{"formula": "C9H14GdN3O10", "sg": "P-1, #2", "xc": "r2SCAN + spin-orbit coupling", "spin-only magnetisation [T]": 0.24}
{"formula": "CrMnRuSn", "sg": "F-43m, #216", "xc": "r2SCAN + spin-orbit coupling", "spin-only magnetisation [T]": 0.20}
{"formula": "TiV2Rh", "sg": "F-43m", "xc": "r2SCAN + spin-orbit coupling", "spin-only magnetisation [T]": 0.16}
{"formula": "Rb2MgVF6", "sg": "Fm-3m, #225", "xc": "r2SCAN + spin-orbit coupling", "spin-only magnetisation [T]": 0.25}
{"formula": "VF4 (vanadium tetrafluoride)", "sg": "Pbam, #55", "xc": "r2SCAN + spin-orbit coupling", "spin-only magnetisation [T]": 0.19}
{"formula": "Mn2FeAl", "sg": "P4mm", "xc": "r2SCAN + spin-orbit coupling", "spin-only magnetisation [T]": 0.68}
{"formula": "MgMn2Te4", "sg": "Fd-3m", "xc": "r2SCAN + spin-orbit coupling", "spin-only magnetisation [T]": 0.47}
{"formula": "TiMn2Al5", "sg": "I4/mmm", "xc": "r2SCAN + spin-orbit coupling", "spin-only magnetisation [T]": 0.56}
{"formula": "Mg3CoNi2", "sg": "Fd-3m", "xc": "r2SCAN + spin-orbit coupling", "spin-only magnetisation [T]": 0.32}
{"formula": "LiTiCoH6", "sg": "F-43m", "xc": "r2SCAN + spin-orbit coupling", "spin-only magnetisation [T]": 0.39}
{"formula": "Sc6MnP2", "sg": "P-62m, #189", "xc": "r2SCAN + spin-orbit coupling", "spin-only magnetisation [T]": 0.10}
{"formula": "FeCuGe", "sg": "P4/nmm, #129", "xc": "r2SCAN + spin-orbit coupling", "spin-only magnetisation [T]": 0.67}
{"formula": "TaFeCoSn", "sg": "F-43m, #216", "xc": "r2SCAN + spin-orbit coupling", "spin-only magnetisation [T]": 0.41}
{"formula": "Y2Fe3Ru", "sg": "P6_3/mmc, #194", "xc": "r2SCAN + spin-orbit coupling", "spin-only magnetisation [T]": 0.78}
{"formula": "Co2MnAl", "sg": "Fm-3m", "xc": "r2SCAN + spin-orbit coupling", "spin-only magnetisation [T]": 1.06, "lab value": "saturation magnetisation 0.988 T (bulk)"}
{"formula": "NbFeAl", "sg": "Amm2, #38", "xc": "r2SCAN + spin-orbit coupling", "spin-only magnetisation [T]": 0.26}
{"formula": "Co5PdS8", "sg": "F-43m, #216", "xc": "r2SCAN + spin-orbit coupling", "spin-only magnetisation [T]": 0.06}
{"formula": "Fr3MnH6", "sg": "Fm-3m, #225", "xc": "r2SCAN + spin-orbit coupling", "spin-only magnetisation [T]": 0.22}
{"formula": "V4MnNi15", "sg": "P4/mmm, #123", "xc": "r2SCAN + spin-orbit coupling", "spin-only magnetisation [T]": 0.40}
{"formula": "GeV4Te8", "sg": "F-43m, #216", "xc": "r2SCAN + spin-orbit coupling", "spin-only magnetisation [T]": 0.25}
{"formula": "Y2V2Fe15", "sg": "R-3m", "xc": "r2SCAN + spin-orbit coupling", "spin-only magnetisation [T]": 1.43}
{"formula": "NaAc2WO6", "sg": "R-3, #148", "xc": "r2SCAN + spin-orbit coupling", "spin-only magnetisation [T]": 0.08}
{"formula": "Sc12MgFe6", "sg": "Im-3, #204", "xc": "r2SCAN + spin-orbit coupling", "spin-only magnetisation [T]": 0.22}
{"formula": "CrFe2Ni", "sg": "I4/mmm, #139", "xc": "r2SCAN + spin-orbit coupling", "spin-only magnetisation [T]": 0.63}
{"formula": "CrMnPtZn", "sg": "F-43m", "xc": "r2SCAN + spin-orbit coupling", "spin-only magnetisation [T]": 0.17}
{"formula": "ScZrFe4", "sg": "F-43m, #216", "xc": "r2SCAN + spin-orbit coupling", "spin-only magnetisation [T]": 0.92}
{"formula": "Mn3Ga", "sg": "Fm-3m, #225", "xc": "r2SCAN + spin-orbit coupling", "spin-only magnetisation [T]": 0.76, "lab value": "Mn3Ga (cubic D0_3, Fm-3m): saturation magnetisation 0.113 T (film, 300 K, on V-buffered MgO, possible atomic disorder)"}
{"formula": "Heusler Co2NbGa", "xc": "r2SCAN + spin-orbit coupling", "spin-only magnetisation [T]": 0.45, "lab value": "saturation moment per atom 0.347 μB (L2_1)"}
{"formula": "CaCu5-type YFe5", "sg": "P6/mmm", "xc": "r2SCAN + spin-orbit coupling", "spin-only magnetisation [T]": 1.59}
{"formula": "Mg3MnNi2", "sg": "Fd-3m", "xc": "r2SCAN + spin-orbit coupling", "spin-only magnetisation [T]": 0.51}
{"formula": "ZrCrFe", "sg": "C2/m, #12", "xc": "r2SCAN + spin-orbit coupling", "spin-only magnetisation [T]": 0.45}
{"formula": "ZnInMoF6", "sg": "P312, #149", "xc": "r2SCAN + spin-orbit coupling", "spin-only magnetisation [T]": 0.23}